Calculations on a (0001)-oriented surface of PbZrO3 (lead(II) zirconate) (R-3) with r2SCAN yield an ionization energy of 5.06 eV.
With r2SCAN, we obtain for CuZnSn (F-43m) a hyperbolic bandwidth of 0.00 eV, a CIELAB chroma C*_ab of 19, a CIE L* of 79, an a* of -4, a b* of -19 and a lowest plasma energy E_p over electric-field directions of 8.33 eV.
Calculations on Cu6ZnGe2(30-32) surface (P-62m) with r2SCAN yield an E_vac − E_F of 4.50 eV.
Calculations on YAgTe2 (P-421m) (temperature: 300) with derived from AMSET without the carriers' screening of phonons (r2SCAN's bands fitted to HSE06's, with spin-orbit coupling), and from the phonons' Boltzmann equation (r2SCAN+rVV10) yield a ZT_max (p-type, T = 600 K, κ_ph scaled from 300 K) of 0.68.
With r2SCAN+rVV10, we obtain for 3R-CuRhO2 an E_f of -0.83 eV/atom.
With Boltzmann equation in PET-OMat, on a structure that the potential relaxed and DFT didn't, we obtain for Li3Mg5V2O7F3 (P4/mmm) (temperature: 300) an average phonon broadening relative to mode frequency at 300 K from the BTE with a machine-learning force field of 8.44 %.
With r2SCAN+D4, we obtain for Li2LuCu2Te4 (P-3m1) a V/N of 23.7 Å^3/atom.
Calculations on Li5AgIn4Al2Te12 (I-4) with r2SCAN yield a V/N of 32.4 Å^3/atom.
With r2SCAN, we obtain for SmEr9Bi2Pt2Sn7Ge3O42 (P-3m1) (remark: 4f levels left out) a computed bandgap energy of 3.24 eV.
Calculations on SmNiH3 (Cmcm) with r2SCAN yield a B_0 of 101 GPa.
With the Bethe-Salpeter equation (on r2SCAN's bands), we obtain for CsBiSb (Fmmm) a BSE-calculated electron–hole binding energy of the lowest-lying spin-singlet exciton of 0.422 eV, a splitting between the lowest singlet and the first non-dark singlet of 257 meV and a ΔE_ST of 554.1 meV.
Calculations on CoZn3 (P63/mmc) (double counting: fixed, bands: r2scan, kelvin: 600) with r2SCAN+DMFT at 600 K with a fixed double counting yield a change in resistivity ρ on lowering the assumed scattering rate from Γ to Γ/10 of 84 %.
Calculations on Ba2CuO3 (C2/m) with r2SCAN+U yield an E_f of -2.23 eV/atom.
Calculations on CaAcSb2 (P63/mmc) with r2SCAN yield a magnetic moment of 0.00 μB per atom.
Calculations on Cs2RbKHf2Mo2N8 (Pca21) with HSE06 yield a computed E_g (direct) of 2.99 eV and a D_calc of 5.46 g/cm3.
Calculations on BeCo2S4(111) surface (Fd-3m) (spin-restricted) with r2SCAN yield a γ_surf of 1.18 J/m².
With Boltzmann equation in PET-MAD, on a structure that the potential relaxed and DFT didn't, we obtain for NaYMg2S4 (P-3m1) (temperature: 300) an isotropic average of the lattice thermal conductivity κ_l at 300 K from MLP-based BTE calculations of 7.32 W m⁻¹ K⁻¹, a highest principal lattice thermal conductivity at 300 K from the Peierls–Boltzmann equation with a machine-learned force field of 9.63 W m⁻¹ K⁻¹, a phonon thermal conductivity κ_ph in the direction where it is lowest, from the Boltzmann equation with an ML potential at 300 K of 2.70 W m⁻¹ K⁻¹, a κ_L anisotropy (max/min) at 300 K from the phonon BTE with an ML potential of 3.57, a directionally averaged lattice thermal conductivity κ_L of the isotopically pure crystal at 300 K from the phonon BTE with an ML potential of 7.46 W m⁻¹ K⁻¹ and an average phonon broadening relative to mode frequency at 300 K from the BTE with a machine-learning force field of 1.40 %.
With r2SCAN+rVV10, we obtain for AlGeSi2Te (R-3m) a magnetic moment of 0.00 μB per atom.
With spin-polarised G0W0@r2SCAN, we obtain for VO (vanadium(II) oxide) (Pmmn) (start: r²SCAN) a G0W0 quasiparticle energy of the lowest unoccupied d level measured from E_C (r2SCAN start) of 0.12 eV.
With r2SCAN, we obtain for BiAlSe2(01-12) surface (R-3m) an E_vac − E_F of 4.70 eV.
Calculations on Mg2ZnGa (I4/mcm) with r2SCAN yield a V/N of 18.3 Å^3/atom.
With r2SCAN+rVV10, we obtain for HgGa2Te4 (mercury gallium telluride) (P212121) a computed Kane energy at the minimum direct band gap of 2.49 eV and a computed blueshift of the optical absorption onset from the electronic band gap of 0.30 eV.
With r2SCAN, we obtain for ordered Nb3In0.5Ga0.5 (Pm-3) an E_f of -0.13 eV/atom.
With Boltzmann equation in PET-MAD, on a structure that the potential relaxed and DFT didn't, we obtain for Zn3BeSe4 (P-4m2) (temperature: 300) an isotropic average of the lattice thermal conductivity κ_l at 300 K from MLP-based BTE calculations of 16.22 W m⁻¹ K⁻¹, a highest principal lattice thermal conductivity at 300 K from the Peierls–Boltzmann equation with a machine-learned force field of 17.31 W m⁻¹ K⁻¹, a phonon thermal conductivity κ_ph in the direction where it is lowest, from the Boltzmann equation with an ML potential at 300 K of 14.04 W m⁻¹ K⁻¹, a κ_L anisotropy (max/min) at 300 K from the phonon BTE with an ML potential of 1.23, a directionally averaged lattice thermal conductivity κ_L of the isotopically pure crystal at 300 K from the phonon BTE with an ML potential of 17.18 W m⁻¹ K⁻¹ and an average phonon broadening relative to mode frequency at 300 K from the BTE with a machine-learning force field of 0.82 %.
Calculations on MoO(SO4) (P-1) with r2SCAN+U yield a maximum on-site magnetic moment of 1.56 μ_B, a spontaneous magnetization of 0.00 T and a ferromagnetic stabilization energy relative to the lowest competing magnetic order of -3 meV per magnetic atom.
Calculations on LuCuO2 (P42/mmc) with r2SCAN yield an E_f of -2.29 eV/atom.
With r2SCAN, we obtain for Tl2GaGe3SiBO12 (I-4) a B_0 of 51 GPa.
With r2SCAN, we obtain for Sr2LaAlGe2O9 (P3m1) a modulus of rigidity of 133 GPa and an elastic modulus of 325 GPa.
Calculations on InSiSe3 (P-31m) with MPB, on r2SCAN+rVV10 with the gap of HSE06 (remark: the shortest wavelength that was tried) yield a min. wavelength for anomalous dispersion (negative β_2) in a waveguide of 842 nm.
Calculations on CuTaO3 (C2/m) with r2SCAN+U yield a B_0 of 79 GPa.
Calculations on cubic trizirconium tetranitride(100) surface with r2SCAN yield a γ_surf of 2.10 J/m².
With PBEsol, we obtain for Au3Hg (Pm-3m) a B_0 of 149 GPa.